monoclinic Ga3AlPN3 (Pm)
functional: SG4
lowest zone-center optical phonon frequency (negative if imaginary): 88.41 1/cm

monoclinic Nb2O5 (niobium oxide) (C2/m), +0.8% uniaxial strain along [100]
functional: SOGGA11
remark: doubtful: it relaxed to a cell whose proportions differ from the given one's by over 8%
lowest zone-center optical phonon frequency (negative if imaginary): 103.4 1/cm
⟨ε_∞⟩: 3.953
n_avg (long-wavelength limit, mean over directions): 1.988
measured: unstrained Nb2O5 (B, C2/c): refractive index 2.64 (at 632.8 nm)

tetragonal Pd4Se (palladium selenide) (P-421c), +3.6% uniaxial strain along [001]
functional: HSE06 hybrid DFT
lowest zone-center optical phonon frequency (negative if imaginary): 65.08 1/cm

tetragonal intermetallic NiCu2Al (P4/mmm)
functional: HSE06 hybrid DFT
lowest zone-center optical phonon frequency (negative if imaginary): 158.8 1/cm

trigonal Pt5Se6Te4 (P3m1), at 1 GPa
functional: rVV10
lowest zone-center optical phonon frequency (negative if imaginary): 22.16 1/cm

monoclinic Ba2BiTaO6, +1% uniaxial strain along [001]
functional: GGA-PBEsol
lowest zone-center optical phonon frequency (negative if imaginary): 64.04 1/cm
⟨ε_∞⟩: 5.693
n_avg (long-wavelength limit, mean over directions): 2.386

δ1-MoN, +3.6% shear strain between [11-20] and [0001]
functional: r2SCAN meta-GGA
lowest zone-center optical phonon frequency (negative if imaginary): 451.3 1/cm

tetragonal intermetallic MoPd4 (I4/m), +3% biaxial strain in the (001) plane, other dimensions held
functional: SevenNet-l3i5 (machine-learned potential)
lowest zone-center optical phonon frequency (negative if imaginary): 90.04 1/cm

tetragonal intermetallic CdNbPt2 (P4/mmm)
functional: optB86b-vdW
lowest zone-center optical phonon frequency (negative if imaginary): 85.04 1/cm

zeta′-Au5Sn
functional: HSE06 hybrid DFT
lowest zone-center optical phonon frequency (negative if imaginary): 38.74 1/cm

trigonal Na3BrF2 (P-3m1)
functional: SOGGA11
lowest zone-center optical phonon frequency (negative if imaginary): 67.54 1/cm

tetragonal Cu2VS4 (copper vanadium sulfide) (P-42m), +2.4% biaxial strain in the (001) plane, other dimensions held
functional: HSE06+D3(BJ)
lowest zone-center optical phonon frequency (negative if imaginary): 73.74 1/cm

La4NiAl3 (Pmm2), on the lattice of La4NiGa3
functional: HSE06 hybrid DFT
lowest zone-center optical phonon frequency (negative if imaginary): -31.26 1/cm

tetragonal Sr2ScBiO6 (strontium scandium bismuth oxide) (I4/m)
functional: MACE-MPA-0 (machine-learned potential)
lowest zone-center optical phonon frequency (negative if imaginary): -90.81 1/cm

La2Ge2S (R-3m)
functional: r2SCAN meta-GGA
lowest zone-center optical phonon frequency (negative if imaginary): 89.42 1/cm

rhombohedral Sn4SSe3 (R-3m), on the lattice of Pb4SSe3
functional: r2SCAN meta-GGA
lowest zone-center optical phonon frequency (negative if imaginary): -91.31 1/cm